DFT results

compound & space group & method & remark & total magnetic moment per atom [Bohr magnetons per atom] \\
\hline
Ca₃ZnMnO₆ & R3̄c, no. 167 & r²SCAN+U & - & 0.00 \\
Eu₃FeO₆ & Cmc2₁, no. 36 & DFT (r2SCAN) & the magnetic order is undecided & 1.30 \\